With SevenNet-l3i5 (machine-learned potential), we obtain for Mn₂FeAl₅ [Amm2] a K0 of 117 GPa.

Calculations on SrGd2NiO5 [Immm] with PET-OMat-S (machine-learned potential) yield a K0 of 125 GPa.

Calculations on Ag8Cu [P-3m1] with EAM (force field) yield a K0 of 108 GPa.

With HSE06, we obtain for LaAgIn5 [P4/mmm] a K0 of 53 GPa.

Calculations on LiNbTe2 [P63/mmc] with r2SCAN yield a K0 of 54 GPa.

Calculations on UCuP₂ [P4/nmm] with PBEsol yield a K0 of 136 GPa.

With SevenNet-0 (machine-learned potential), we obtain for Co2NiMoO6 [R3] a K0 of 139 GPa.

With SevenNet-l3i5 (machine-learned potential), we obtain for Ru₂NiPdSi₂ [P4/mmm] a K0 of 188 GPa.

With HSE06+D3(BJ), we obtain for COS [R3m] a K0 of 6 GPa.

Calculations on TaMn₄Mo₅ [P4/mmm] with PET-OMat-S (machine-learned potential) yield a K0 of 174 GPa.

With r2SCAN, we obtain for ZrNbInC [P3̄m1] a K0 of 145 GPa.

With r2SCAN, we obtain for VNi7 [P-6m2] a K0 of 235 GPa.

Calculations on CoPd₄Ga₅ [P4/mmm] with MACE-MPA-0 (machine-learned potential) yield a K0 of 130 GPa.

Calculations on InGa3PSb3 [P3m1] with SevenNet-0 (machine-learned potential) yield a K0 of 40 GPa.

With MACE-MPA-0 (machine-learned potential), we obtain for KNa₂AsO₄ [I222] (using the KAg₂AsO₄ cell parameters) a K0 of 33 GPa.

With N12, we obtain for B1 BeO a K0 of 256 GPa. Experiment gives BeO (P63mc) a bulk modulus of 224 GPa (room temperature or extrapolated to static limit).